First-principles data

compound  system  functional  remark  result
low-density non-crystalline InGaZnO4 (mass density 4.75 g/cm³)  In atom (with a share of the trapped electrons; neighbours O at 2.10, 2.23, 2.31, 2.43 and 2.45 Å; nearest metal In at 2.81 Å; 2.02 Å from the defect) at an O vacancy (charge 0; the missing O was bonded to 3 In and 1 Ga; nearest metals In at 2.0 Å, Ga at 2.0 Å, In at 2.2 Å, In at 2.5 Å and Zn at 3.5 Å)  HSE06 on r2SCAN geometries  such values missed their lab check, which had only other elements; a learned potential made the glass  quadrupole coupling C_Q of ¹¹⁵In -345 MHz; field-gradient asymmetry η 0.21
amorphous In-Ga-Zn oxide (In:Ga:Zn = 3:2:1)  In atom (with a share of the trapped electrons; neighbours O at 2.21, 2.25, 2.33 and 2.35 Å; nearest metal Ga at 3.17 Å; 1.75 Å from the defect) at an O vacancy (charge 0; the missing O was bonded to 2 In and 1 Ga; nearest metals In at 1.8 Å, In at 2.3 Å, Ga at 2.6 Å, Ga at 3.0 Å and Ga at 3.3 Å)  r²SCAN  such values missed their lab check, which had only other elements; a learned potential made the glass; it may ionize in a larger cell  quadrupole coupling C_Q of ¹¹⁵In -178 MHz; field-gradient asymmetry η 0.70
amorphous In-Ga-Zn oxide (In:Ga:Zn = 3:1:1)  In atom (bonded to 7 O; 2.93 Å from the defect) at interstitial H (charge -1; as a hydroxyl; nearest metals In at 2.5 Å, In at 2.6 Å, In at 2.7 Å, Zn at 2.8 Å and In at 2.8 Å)  HSE06 on r2SCAN geometries  such values missed their lab check, which had only other elements; a learned potential made the glass; metals trap two of the electrons, and in HSE06 such forms are almost never as stable as charge +1; includes a lasting rearrangement of the glass  quadrupole coupling C_Q of ¹¹⁵In 148 MHz
amorphous oxide of In and Zn in the atomic ratio 2:1  In atom (bonded to 5 O at 2.04 to 2.24 Å) (the lower in coupling of 2 such), undefected host, quenched structure no. 2  r2SCAN with semicore states  such values missed their lab check, which had only other elements; a learned potential made the glass  quadrupole coupling C_Q of ¹¹⁵In 116 MHz
amorphous 2:1:1 indium-gallium-zinc oxide  In atom (bonded to 5 O; 3.34 Å from the defect) at interstitial H (charge +1; as a hydroxyl; nearest metals Zn at 2.4 Å, Ga at 2.5 Å, In at 2.6 Å, In at 2.7 Å and In at 2.7 Å)  HSE06 on r2SCAN geometries  such values missed their lab check, which had only other elements; a learned potential made the glass  quadrupole coupling C_Q of ¹¹⁵In 209 MHz
amorphous In-Ga-Zn oxide (In:Ga:Zn = 10:1:1)  In atom (bonded to 5 O at 2.06 to 2.18 Å), defect-free, quenched sample 1  r2SCAN with semicore states  such values missed their lab check, which had only other elements; a learned potential made the glass  quadrupole coupling C_Q of ¹¹⁵In 235 MHz
amorphous 5:1:6 indium-gallium-zinc oxide  In atom (bonded to 5 O; 3.02 Å from the defect) at interstitial H (charge -1; as a hydroxyl; nearest metals Zn at 2.4 Å, Ga at 2.5 Å, Zn at 2.6 Å, In at 2.8 Å and In at 3.0 Å)  r²SCAN  such values missed their lab check, which had only other elements; a learned potential made the glass; it may ionize in a larger cell; metals trap two of the electrons, and in HSE06 such forms are almost never as stable as charge +1  quadrupole coupling C_Q of ¹¹⁵In 227 MHz; field-gradient asymmetry η 0.36
amorphous oxide of In and Ga in the atomic ratio 1:1  In atom (bonded to 5 O and 1 H; to 6 O without the defect; 2.00 Å from the defect) at interstitial H (charge -1; as H on metal; nearest metals Ga at 1.7 Å, In at 2.0 Å, Ga at 2.7 Å, In at 3.3 Å and In at 3.3 Å)  HSE06 on r2SCAN geometries  such values missed their lab check, which had only other elements; a learned potential made the glass; usually not the lowest form at this charge  quadrupole coupling C_Q of ¹¹⁵In -355 MHz